DFT results

With GGA-PBE, we obtain for MgSiO$_{3}$ (No. 12) an electron effective mass of 0.42 m0.